DFT results

When HfPdAgAl in #216 is calculated with MACE-MPA-0 (machine-learned potential), the lowest optical phonon at the zone centre (negative if imaginary) is 88.96 cm⁻¹.
When Ni5Si in P-62m is calculated with MACE-MPA-0 (machine-learned potential), the lowest optical phonon at the zone centre (negative if imaginary) is 132.2 cm⁻¹.
We ran PBEsol on Sr4PBr5 in #12 and found that its lowest optical phonon at the zone centre (negative if imaginary) is 28.94 cm⁻¹.
When Ca6Al2O in #225 is calculated with PBEsol, the lowest optical phonon at the zone centre (negative if imaginary) is -30.08 cm⁻¹.